Pb₂ZrO₂Se₂ (space group I4/mmm, #139)
functional: mBEEF
hole conductivity effective mass (directional harmonic mean): 0.262 m0

Na8Mo2N4SO3 (space group P1), at 7.5 GPa
functional: r²SCAN
remark: doubtful
hole conductivity effective mass (directional harmonic mean): 5.752 m0

C₇Cl₅N (space group Pc, #7)
functional: r2SCAN+rVV10
remark: doubtful
hole conductivity effective mass (directional harmonic mean): 4.396 m0

BaAgPO4 (space group P-42c)
functional: LDA
hole conductivity effective mass (directional harmonic mean): 1.949 m0

HfZrSi4C6 (space group Cm), -1% biaxial strain in the (001) plane
functional: GGA-PBEsol
hole conductivity effective mass (directional harmonic mean): 0.892 m0
ΔE vs. the undeformed cell: 1.623 meV atom⁻¹
avg. in-plane stress (+ = tension): -1.977 GPa

CaAl₂ZrO₆ (space group P4/mmm, #123)
functional: GGA-PBEsol
hole conductivity effective mass (directional harmonic mean): 0.778 m0

H₃Se₂ (space group P1, #1), at 4 GPa
functional: TASK
hole conductivity effective mass (directional harmonic mean): 0.893 m0

Mg₂CdSn₃O₆ (space group Cm, #8), +4.5% shear strain between [100] and [010]
functional: MGGAC
remark: doubtful
hole conductivity effective mass (directional harmonic mean): 0.925 m0

h-BN (space group P63/mmc), -2.4% uniaxial strain along [1-100]
functional: rev-vdW-DF2
remark: doubtful
hole conductivity effective mass (directional harmonic mean): 1.126 m0

RuC₄O₄ (space group Ibam, #72)
functional: rev-vdW-DF2
hole conductivity effective mass (directional harmonic mean): 2.116 m0

Al5AsSb4 (space group I-4)
functional: r²SCAN
hole conductivity effective mass (directional harmonic mean): 0.215 m0
Voigt–Reuss–Hill shear modulus: 34.63 GPa
VRH Young's modulus: 86.97 GPa
C11: 98.66 GPa
C12: 36.02 GPa

Sr₃NiO₄ (space group Pm3̄m, #221), on the lattice of Sr3PbO4
functional: r²SCAN
hole conductivity effective mass (directional harmonic mean): 0.984 m0
largest single-site spin moment (m_max): 1.676 μ_B

2H-WTe₂, at 2 GPa
functional: TM
remark: doubtful
hole conductivity effective mass (directional harmonic mean): 1.180 m0

BeCd₄Se₅ (space group I4̄, #82)
functional: GGA-PBEsol
hole conductivity effective mass (directional harmonic mean): 0.220 m0

C₆H₄F₈N₂O₆ (space group P1̄, #2)
functional: r²SCAN
remark: doubtful
hole conductivity effective mass (directional harmonic mean): 5.847 m0

CO₂ (space group Pbcn, #60), at 6 GPa
functional: TASK
remark: doubtful
hole conductivity effective mass (directional harmonic mean): 2.339 m0

SnSeO₅ (space group C2/c, #15)
functional: LAK
remark: doubtful
hole conductivity effective mass (directional harmonic mean): 3.155 m0

RbAlP (space group C2/m, #12), +0.8% uniaxial strain along [010]
functional: r²SCAN
hole conductivity effective mass (directional harmonic mean): 0.475 m0
ΔE vs. the undeformed cell: 0.341 meV atom⁻¹
tension-positive uniaxial stress: 0.540 GPa

ordered Ge₀.₅Si₀.₅O₂ (space group Fdd2, #43), -1.5% uniaxial strain along [001]
functional: vdW-DF-cx
hole conductivity effective mass (directional harmonic mean): 4.707 m0
ΔE vs. the undeformed cell: 0.569 meV atom⁻¹
tension-positive uniaxial stress: -0.767 GPa

KCu₂AsO₄ (space group I222, #23)
functional: PBEsol+U+D3(BJ)
hole conductivity effective mass (directional harmonic mean): 1.136 m0

LuZn₂SbO₆ (space group R3, #146)
functional: r²SCAN
hole conductivity effective mass (directional harmonic mean): 2.596 m0

CuAlTe₂ (space group I4̄2d, #122)
functional: r²SCAN
hole conductivity effective mass (directional harmonic mean): 0.324 m0

α-quartz GeO₂, -1% uniaxial strain along [0001]
functional: GGA-PBEsol
remark: doubtful
hole conductivity effective mass (directional harmonic mean): 4.686 m0

C₁₂H₈AgN₅O₃ (space group C2, #5)
functional: r2SCAN+D3(BJ)
hole conductivity effective mass (directional harmonic mean): 4.004 m0

BaSn2O5 (space group C2/m)
functional: GGA-PBEsol
hole conductivity effective mass (directional harmonic mean): 4.817 m0

TiRhCoGe (space group R3m, #160), +1.6% biaxial strain in the (0001) plane
functional: GGA-PBEsol
remark: doubtful
hole conductivity effective mass (directional harmonic mean): 0.473 m0

C₂H₆Zn (space group P2₁/c, #14), at 4 GPa
functional: TASK
remark: doubtful
hole conductivity effective mass (directional harmonic mean): 1.707 m0

Pb2ZrTiO6 (space group Pmm2), +1.5% biaxial strain in the (001) plane
functional: r2SCAN+rVV10
remark: doubtful
hole conductivity effective mass (directional harmonic mean): 0.561 m0

oxide argyrodite Li₆PO₅Br
functional: HSE06
remark: doubtful
hole conductivity effective mass (directional harmonic mean): 2.473 m0

KLi₂LaI₆ (space group R3, #146)
functional: HSE06
remark: doubtful
hole conductivity effective mass (directional harmonic mean): 1.134 m0

ThRhAs (space group F4̄3m, #216)
functional: GGA-PBEsol
remark: doubtful
hole conductivity effective mass (directional harmonic mean): 0.218 m0

HfZr₂S₃Se₃ (space group Cm, #8), -0.8% biaxial strain in the (001) plane
functional: r2SCAN+rVV10
hole conductivity effective mass (directional harmonic mean): 0.317 m0